DFT results

formula & system & theory & result \\
\hline
transition state of the gas-phase ligand exchange Cu(hfac)(cod) + AlH3 → CuH(cod) + AlH2(hfac) & singlet path, step 2 of 2; cod: 1,5-cyclooctadiene, hfac: hexafluoroacetylacetonate & ωB97X-D3(BJ) & Cu-O distance (bond that the reaction breaks) 2.36 Å; Cu-O Mayer bond order (bond that the reaction breaks) 0.12; Al-H distance (bond that the reaction breaks) 1.71 Å; Al-H Mayer bond order (bond that the reaction breaks) 0.60; Cu-H distance (bond that the reaction forms) 1.69 Å; Cu-H Mayer bond order (bond that the reaction forms) 0.36 \\
gas-phase protolysis Cu(iPr-amd) + H2O2 → Cu(OOH) + HiPr-amd & HiPr-amd: N,N'-diisopropylacetamidine, iPr-amd: N,N'-diisopropylacetamidinate & ωB97X-D3(BJ) & Cu-O distance (new bond in the first product) 1.82 Å; Cu-O Mayer bond order (new bond in the first product) 0.86; Hirshfeld charge on the Cu in the first product 0.43 e; H-N distance (new bond in the second product) 1.01 Å; H-N Mayer bond order (new bond in the second product) 0.98 \\